Calculated properties

Q: What does RPBE give for Ag diffusion along the coincidence interface of Cu(111) with O-terminated α-quartz SiO2(0001) (matched at 4:1 surface cells, rotated by 0°, SiO2 strained by 2.8% and 2.8%) (remark: the same calculation in r2SCAN missed its lab check; an idealized interface)?
A: The segregation energy from its most stable site in bulk Cu (negative if bound) is -0.23 eV.

Q: What does RPBE give for the nickel-containing Σ = 7 (321)[-111] symmetrical tilt boundary in face-centred cubic Cu (solute coverage 1.05 atoms/nm²) (remark: the same calculation in r2SCAN missed its lab check; the solute's site lies off the boundary plane)?
A: The segregation energy from its most stable site in bulk Cu (negative if bound) (most stable site) is 0.01 eV.

Task: estimate the RPBE result for boundary diffusion of Ge along the commensurate (coincidence) Cu(111)/3C-SiC(111) interface, Si termination (periodic interface cell with 13:9 surface cells, 13.9° between the lattices, SiC strain -1.4% × -1.4%) (remark: the same calculation in r2SCAN missed its lab check; an idealized interface).
Answer: segregation energy from its most stable site in bulk Cu (negative if bound) -0.39 eV